## monoclinic C11H14Cl3NO6 in P2_1, monoclinic
r²SCAN+rVV10 results
electron effective mass along [100]: 3.9 m_0